DFT results

[optB88-vdW] Ag2 Au2 La1(101) [I4/mmm, tetragonal], film 11.5 angstroms in thickness: E_vac − E_F = 4.22 eV